Computed values

amorphous SiO₂ bearing 4.1 OH groups per square nanometer, surface O atom (bonded to Si, and to Si of the adsorbate; 0.4 Å below the adsorbate-free surface's top heavy atom) beside the adsorbed product of the step O-H* + Si(nPr)Cl3 → O-SiCl3* + C3H8, 0.69 nm⁻² coverage by PBEsol ΔSCF on r2SCAN+rVV10 geometries (remark: its lab check passed, but had no case like this; one small patch, and a learned potential made the glass; the surface is metastable, as it has a lower form; the product may have lower forms) -> O 1s core-electron binding energy (CEBE) from the adsorbate-free substrate's vacuum level on a scale anchored to one measured line 538.51 eV, O 1s binding energy shift relative to the substrate peak 0.35 eV
hydroxylated α-Al₂O₃(0001) surface with 15.3 bridging OH groups per nm², surface O atom (bonded to H and 2 Al, and to B of the adsorbate; donating 2 H bonds to O; 0.1 Å above the adsorbate-free surface's top heavy atom) beside intact adsorbed BH3, 0.73 nm⁻² coverage by HSE06 ΔSCF on r2SCAN+rVV10 geometries (remark: its lab check passed, but had no case like this) -> O 1s core-electron binding energy (CEBE) from the adsorbate-free substrate's vacuum level on a scale anchored to one measured line 536.84 eV, O 1s binding energy shift relative to the substrate peak 2.68 eV
amorphous HfO₂ bearing 6.7 OH groups per square nanometer, surface O atom (bonded to H and Hf, and to Hf of the adsorbate; 1.5 Å below the adsorbate-free surface's top heavy atom) beside the adsorbed product of the step O-H* + HfCl4 → O-HfCl3* + HCl, 0.84 nm⁻² coverage by PBEsol ΔSCF on r2SCAN+rVV10 geometries (remark: its lab check passed, but had no case like this; one small patch, and a learned potential made the glass; the product may have lower forms) -> O 1s core-electron binding energy (CEBE) from the adsorbate-free substrate's vacuum level on a scale anchored to one measured line 536.59 eV, O 1s binding energy shift relative to the substrate peak 2.08 eV
clean (0001) surface of ruthenium, O atom (bonded to C, and to 3 Ru of the surface) of intact adsorbed acetone, 0.99 nm⁻² coverage by r2SCAN ΔSCF on r2SCAN+rVV10 geometries -> O 1s BE (vs. EF, one-point calibration to experiment) 531.54 eV